First-principles data

* SiO2 [#72], under uniaxial strain of -2.4% in the [100] direction: non-SCC DFTB (tight binding) strain energy per atom 1.109 meV atom⁻¹, uniaxial stress σ (positive in tension) -1.149 GPa
* Pb5SnS2Te4 [#6], -3.6% (100) biaxial strain, out-of-plane dimension fixed: r2SCAN meta-GGA strain energy per atom 23.68 meV atom⁻¹, average in-plane normal stress (+ tensile, − compressive) -3.821 GPa
* In2GaAsSb2 [#156], +1.5% (0001) biaxial strain, out-of-plane dimension fixed: SG4 strain energy per atom 4.619 meV atom⁻¹, average in-plane normal stress (+ tensile, − compressive) 1.635 GPa
* L10 NiFe [#123], (110) in-plane biaxial strain of +1%: SevenNet-l3i5 (machine-learned potential) strain energy per atom 1.023 meV atom⁻¹, average in-plane normal stress (+ tensile, − compressive) 1.414 GPa
* Ti4Pt4In2BiSb [#82], under uniaxial strain of +4.5% in the [110] direction: r2SCAN meta-GGA strain energy per atom 18.68 meV atom⁻¹, uniaxial stress σ (positive in tension) 6.685 GPa
* Sr2MgZn [P4/mmm], +1.12% shear strain between [100] and [001]: PET-OMat-S (machine-learned potential) strain energy per atom 0.263 meV atom⁻¹, shear stress σs 0.218 GPa
* Zn3Se2Te [#44], (001) in-plane biaxial strain of +1.5%: SevenNet-l3i5+D3(BJ) (machine-learned potential) strain energy per atom 1.620 meV atom⁻¹, average in-plane normal stress (+ tensile, − compressive) 0.700 GPa
* PtNiCuAl3 [#156], under uniaxial strain of +1.2% in the [1-100] direction: GGA-PBEsol (remark: doubtful) strain energy per atom 0.383 meV atom⁻¹
* ordered Ga0.5Al0.5N [#122], (001) in-plane biaxial strain of -0.75%: PET-OMat-S (machine-learned potential) strain energy per atom 1.113 meV atom⁻¹, average in-plane normal stress (+ tensile, − compressive) -2.144 GPa
* GeBi4Te7 [P-3m1], +4.5% shear strain between [1-100] and [0001]: GFN1-xTB (tight binding) strain energy per atom 8.378 meV atom⁻¹, shear stress σs 2.155 GPa
* Ti3Si4C7 [#160], (10-10) in-plane biaxial strain of +2%: GGA-PBEsol strain energy per atom 11.53 meV atom⁻¹, average in-plane normal stress (+ tensile, − compressive) 7.918 GPa
* Ga2Se2Te [#109], -3% axial strain along [001] at fixed cross-section: r2SCAN meta-GGA strain energy per atom 3.856 meV atom⁻¹, uniaxial stress σ (positive in tension) -1.451 GPa
* Ga4AlAs3Sb2 [R3m], +2.4% biaxial strain in the (10-10) plane: HSE06 hybrid DFT strain energy per atom 12.59 meV atom⁻¹, average in-plane normal stress (+ tensile, − compressive) 3.094 GPa
* ordered Mg0.5Cd0.5Te [#160], under uniaxial strain of -3% in the [0001] direction: r2SCAN meta-GGA strain energy per atom 4.894 meV atom⁻¹, uniaxial stress σ (positive in tension) -1.448 GPa
* MgCd2SeSTe [Cm], +1% biaxial strain in the (001) plane: PET-OMat-S+D3(BJ) (machine-learned potential) strain energy per atom 0.904 meV atom⁻¹, average in-plane normal stress (+ tensile, − compressive) 0.508 GPa
* In3GaAs3Sb [Pm], +0.75% uniaxial strain along [001]: PET-OMat-S (machine-learned potential) strain energy per atom 0.346 meV atom⁻¹, uniaxial stress σ (positive in tension) 0.498 GPa
* CdI2-type SiS2 [P-3m1], -1% uniaxial strain along [11-20]: rVV10 strain energy per atom 1.050 meV atom⁻¹, uniaxial stress σ (positive in tension) -1.827 GPa
* Cd2Fe3Si [#166], +2.4% (0001) biaxial strain, out-of-plane dimension fixed: DFT-LDA (remark: doubtful) strain energy per atom 15.95 meV atom⁻¹
* MgCu2SiS4 [#121], (001) in-plane biaxial strain of +0.75%: GGA-PBEsol strain energy per atom 0.610 meV atom⁻¹, average in-plane normal stress (+ tensile, − compressive) 0.712 GPa
* In2Al2N3P [#8], +1.5% axial strain along [001] at fixed cross-section: r2SCAN meta-GGA strain energy per atom 2.310 meV atom⁻¹, uniaxial stress σ (positive in tension) 3.191 GPa
* Sr2CaO3 [P-3m1], +1% biaxial strain in the (0001) plane: GGA-PBEsol strain energy per atom 1.727 meV atom⁻¹, average in-plane normal stress (+ tensile, − compressive) 1.925 GPa
* trigonal Se [P3121], +1% uniaxial strain along [0001]: rev-vdW-DF2 strain energy per atom 0.482 meV atom⁻¹, uniaxial stress σ (positive in tension) 0.604 GPa
* SiTe [#36], (010) in-plane biaxial strain of -3%: r²SCAN+D3(BJ) strain energy per atom 17.47 meV atom⁻¹, average in-plane normal stress (+ tensile, − compressive) -3.402 GPa
* Zr3S2Se4 [#146], under uniaxial strain of -1% in the [0001] direction: GFN1-xTB (tight binding) (remark: doubtful: it relaxed to a cell whose proportions differ from the given one's by over 8%) strain energy per atom 0.350 meV atom⁻¹, uniaxial stress σ (positive in tension) -0.469 GPa